First-principles data

According to HSE06, defect complex of an oxygen vacancy and an added nitrogen atom near the a-La2O3/a-SiO2 heterointerface (d_int = 1.8 Å (in a-La2O3, from interface #1)) (remark: one site in one model; a metastable level; this method missed its lab check) has a (0/-1) charge transition level above the VBM of amorphous La2O3 of 1.99 eV.